Computed values

marcasite iron disulfide (Pnnm, orthorhombic) by DFT (r2SCAN) → ΔE_f -0.52 eV atom⁻¹; vs lab value: formation enthalpy -169.4 kJ/mol, or -0.5852 eV/atom (marcasite, 298 K)
rock-salt magnesium selenide by DFT (r2SCAN) → ΔE_f -1.46 eV atom⁻¹; vs lab value: formation enthalpy -272 kJ/mol (NaCl type (B1), 298 K)
MgScO(BO3) (Pmc21) by DFT (r2SCAN) → ΔE_f -3.20 eV atom⁻¹
ZrGeSb (P4/nmm, tetragonal) by DFT (r2SCAN) → ΔE_f -0.65 eV atom⁻¹